Computed values

r2SCAN+rVV10 run on tungsten selenide WSe2 (P-6m2), neutral W vacancy (V_W) (site 3 of 3), 36-atom cell, Se-rich finished: energy of formation = 3.26 eV